Simulation summary

Task: estimate the harmonic transition-state theory on rev-vdW-DF2 result for the reaction Mo(N(CH3)2)4* → Mo(CH3NCH2)(N(CH3)2)3* + H* on Mo(321) precovered with 10.8 H per nm² (1.67 nm² cell) (remark: this method missed its lab check on clean surfaces' barriers; the barrier may be too low, as DFT didn't follow the whole path; may be too fast, as any rise to the separated fragments isn't counted).
Answer: log10 of the rate constant of the forward reaction in s⁻¹ at 200 °C 9.5, log10 of the rate constant of the forward reaction in s⁻¹ at 300 °C 10.0, log10 of the rate constant of the forward reaction in s⁻¹ at 400 °C 10.4 and base-10 logarithm of the reaction probability per incident gas molecule at 300 °C, if not blocked by the layer 0.0

Q: What does harmonic transition-state theory on RPBE//rev-vdW-DF2 give for the reaction RhCl3* + H* → RhCl2* + HCl* on Rh(111) precovered with 11.9 H per nm² (1.01 nm² cell) (remark: the barrier may be too high, as the path starts above the reactants' lowest state; the barrier may be too low, as DFT didn't follow the whole path; DFT didn't follow the whole path; may be too fast, as any rise to the separated fragments isn't counted)?
A: The log10 of the site-normalized forward rate constant in s⁻¹ at unit coverages, 200 °C is -1.5, the log10 of the site-normalized forward rate constant in s⁻¹ at unit coverages, 300 °C is 1.1 and the log10 of the site-normalized forward rate constant in s⁻¹ at unit coverages, 400 °C is 3.0.